When Cu_Ir in IrO2 (P42/mnm, tetragonal) is calculated with r2SCAN (remark: a structure wasn't relaxed in its final electronic state), the Cu Bader charge is 1.37 e, the local magnetic moment on Cu is 0.75 μB, the relaxation volume ΔV_rel is -1.7 Å3 and the shortest copper-oxygen distance is 1.94 Å.
When interstitial copper (Cu_i) diffusion in NTa2 (P-31m, trigonal) is calculated with r2SCAN, the Bader charge on Cu in the most stable configuration is -0.99 e, the μ(Cu) in the lowest-energy state is 0.0 μB, the ΔV_rel (ground state) is 11.3 Å3, the d_min(Cu-Ta) in the lowest-energy configuration is 2.35 Å and the d_min(Cu-N) in the lowest-energy configuration is 2.55 Å.
We ran r2SCAN on an Cu atom dissolved interstitially in amorphous Ta3N5 (charge: +1, configurational average over supercells) (remark: a learned potential made the glass) and found that its q_Bader(Cu) at the starting point of migration is 0.66 e, its M_tot at the migration IS is 0 μB, its NN distance of Cu (initial state, IS, of the migration path) is 1.98 Å and its strain energy of the glass in the initial state of migration is 0.52 eV.
We ran r2SCAN+rVV10 on one Cu atom on a perfect, vacancy-free 1T-ZrS2 ML sheet (freestanding) (where the adatom comes to rest) and found that its q_Bader(Cu) is 0.48 e, its distance of closest approach between Cu and S atoms is 2.20 Å and its distance of closest approach between Cu and Zr atoms is 2.93 Å.
We ran r2SCAN on r2SCAN+rVV10 geometries on a surface Cu atom (bonded to 9 Cu, and to Si of the adsorbate; level with the adsorbate-free surface's top heavy atom; Cu-Cu 2.49 to 2.59 Å, Cu-adsorbate Si 2.28 Å) beside the adsorbed product of the step SiH2Cl2 → SiH2Cl* + Cl* on bare Cu(111) slab (coverage 1.14 × 10¹⁴ cm⁻²) (remark: the product may have lower forms) and found that its ground-state partial charge on Cu from Bader analysis is -0.16 e and its Cu Bader charge (core-hole state, incl. hole charge) is 0.37 e.
We ran r2SCAN on an extra Cu atom in amorphous Ru37Ta37N26 (relaxed from the largest voids, mean over sites) (remark: a learned potential made the glass) and found that its Bader partial charge of copper at the transition state of the lowest-activation-energy hop is 0.10 e, its volume assigned to copper by Bader partitioning at the transition state of the lowest-activation-energy hop is 11.9 Å3, its magnetic moment on Cu at the transition state for the lowest-energy-barrier hop is 0.0 μB and its distance between Cu and the closest neighboring atom at the saddle point of the lowest-barrier jump is 1.93 Å.
When the Cu interstitial defect in hydrogenated a-C with 36 at.% H (charge: 0, configurational average over supercells) is calculated with r2SCAN (remark: the glass is a bond-switching model), the q_Bader(Cu) at the starting point of migration is 0.49 e, the M_tot at the migration IS is 1 μB, the NN distance of Cu (initial state, IS, of the migration path) is 2.00 Å and the strain energy of the glass in the initial state of migration is 0.05 eV.
When a single Cu atom on unsupported pristine single-layer graphene at 2% equibiaxial tensile strain (where the adatom comes to rest) is calculated with r2SCAN+rVV10, the q_Bader(Cu) is 0.13 e, the Hirshfeld atomic spin moment, Cu is 0.76 μB, the M_tot is 1 μB and the distance of closest approach between Cu and C atoms is 2.14 Å.
When Cu_Nb in NNb2 (P-31m, trigonal) is calculated with r2SCAN, the Cu Bader charge is -0.04 e, the local magnetic moment on Cu is 0.0 μB, the relaxation volume ΔV_rel is -2.2 Å3, the shortest copper-nitrogen distance is 2.25 Å and the shortest copper-niobium distance is 2.80 Å.
When an Cu atom dissolved interstitially in amorphous Si2N2O (charge: +1, configurational average over supercells) is calculated with r2SCAN (remark: a learned potential made the glass), the Bader atomic charge of Cu at the TS of the hop is 0.64 e, the total spin magnetic moment at the top of the migration barrier is 0 μB, the nearest-neighbour distance of Cu at the migration saddle point is 1.96 Å and the saddle-point strain energy of the amorphous network during migration is 0.67 eV.
When an Cu atom dissolved interstitially in amorphous GeS2 (charge: +1, configurational average over supercells) is calculated with r2SCAN (remark: a learned potential made the glass; the guest binds to a flaw of the glass in some cells), the q_Bader(Cu) at the starting point of migration is 0.55 e, the M_tot at the migration IS is 0 μB, the NN distance of Cu (initial state, IS, of the migration path) is 2.20 Å and the strain energy of the glass in the initial state of migration is 0.32 eV.
When a single Cu adatom on suspended single-layer 1H-MoS2 containing one S vacancy in its upper face, at 6% biaxial tension (as adsorbed, bottom-side approach) is calculated with r2SCAN+rVV10, the q_Bader(Cu) is 0.57 e, the Hirshfeld atomic spin moment, Cu is 0.02 μB, the M_tot is 1 μB, the distance of closest approach between Cu and S atoms is 2.25 Å and the distance of closest approach between Cu and Mo atoms is 2.57 Å.
We ran r2SCAN on interstitial copper (Cu_i) diffusion in Si2Ta (P6222, hexagonal) and found that its Bader charge on Cu in the most stable configuration is -1.75 e, its μ(Cu) in the lowest-energy state is 0.0 μB, its ΔV_rel (ground state) is 16.5 Å3, its d_min(Cu-Si) in the lowest-energy configuration is 2.11 Å and its d_min(Cu-Ta) in the lowest-energy configuration is 2.67 Å.
When an extra Cu atom in amorphous Al2SiO5 (charge 0, mean over cells) is calculated with r2SCAN (remark: a learned potential made the glass; charge or spin leaves the guest in some cells), the Bader atomic charge of Cu at the TS of the hop is 0.56 e, the total spin magnetic moment at the top of the migration barrier is 1 μB, the nearest-neighbour distance of Cu at the migration saddle point is 1.92 Å and the saddle-point strain energy of the amorphous network during migration is 0.66 eV.
When a surface Cu atom (bonded to O, and to Cl of the adsorbate; 0.7 Å below the adsorbate-free surface's top heavy atom; one of 3 alike) beside the adsorbed product of the step HfCl4 → HfCl3* + Cl* on bare Cu2O(111) (coverage 0.81 per nm²) is calculated with r2SCAN on r2SCAN+rVV10 geometries (remark: another termination may be more stable; the surface is metastable, as it has a lower form; the product may have lower forms), the ground-state partial charge on Cu from Bader analysis is 0.51 e and the peak-to-peak variation of the initial-state copper 2p3/2 shift among like atoms is 0.43 eV.
When an Cu atom dissolved interstitially in amorphous Nb2O5 (net charge +2, mean of per-cell minimum-energy sites) is calculated with r2SCAN (remark: a learned potential made the glass), the q_Bader(Cu) is 1.26 e and the M_tot is 1 μB.
When an extra Cu atom in amorphous GeSe (charge -1, mean over cells' lowest sites) is calculated with r2SCAN (remark: a learned potential made the glass), the q_Bader(Cu) is 0.32 e and the M_tot is 0 μB.
When an Cu atom dissolved interstitially in amorphous W4N (relaxed from the largest voids, site-averaged) is calculated with r2SCAN (remark: a learned potential made the glass), the Bader partial charge of copper at the transition state of the lowest-activation-energy hop is -0.29 e, the volume assigned to copper by Bader partitioning at the transition state of the lowest-activation-energy hop is 12.6 Å3, the magnetic moment on Cu at the transition state for the lowest-energy-barrier hop is 0.0 μB and the distance between Cu and the closest neighboring atom at the saddle point of the lowest-barrier jump is 2.10 Å.
We ran r2SCAN on interstitial copper (Cu_i) diffusion in W (Pm-3n, cubic) and found that its Bader charge on Cu in the most stable configuration is -0.80 e, its μ(Cu) in the lowest-energy state is 0.0 μB, its ΔV_rel (ground state) is 15.9 Å3 and its d_min(Cu-W) in the lowest-energy configuration is 2.23 Å.
When an extra Cu atom in organosilicate glass (SiCOH) with one methyl group to each Si (charge +1, mean over cells) is calculated with r2SCAN (remark: the glass is a bond-switching model; a saddle is unconfirmed), the Bader atomic charge of Cu at the TS of the hop is 0.71 e, the total spin magnetic moment at the top of the migration barrier is 0 μB, the nearest-neighbour distance of Cu at the migration saddle point is 1.89 Å and the saddle-point strain energy of the amorphous network during migration is 0.63 eV.
When Cu_i in NTi (Fm-3m, cubic) is calculated with r2SCAN, the Cu Bader charge is 0.48 e, the local magnetic moment on Cu is 0.0 μB, the relaxation volume ΔV_rel is 16.9 Å3, the shortest copper-nitrogen distance is 1.92 Å and the shortest copper-titanium distance is 2.19 Å.
When Cu interstitial in carbon-doped oxide (SiCOH) with CH3:Si = 2:3 (net charge 0, mean of per-cell minimum-energy sites) is calculated with r2SCAN (remark: the glass is a bond-switching model), the q_Bader(Cu) is 0.48 e and the M_tot is 1 μB.
When cleavage through a sheet of Cu on Ag sites in the (111) plane of Ag (Fm-3m) (3.42 Cu per nm² or 1 per 4 primitive cells of the plane, neutral cell, cut between atomic planes 2.37 Å apart, with Cu in the crystal before cleaving) is calculated with r2SCAN, the Cu Bader charge is 0.10 e, the shortest copper-silver distance is 2.829 Å and the expansion perpendicular to the sheet is -0.12 Å.
When copper in place of an tantalum atom in amorphous Cu50Ta50 (mean across local environments, one per site) is calculated with r2SCAN (remark: a learned potential made the glass), the q_Bader(Cu) is -0.48 e, the Cu Bader volume is 14.0 Å3, the Cu magnetic moment is 0.0 μB and the minimum interatomic distance to Cu is 2.46 Å.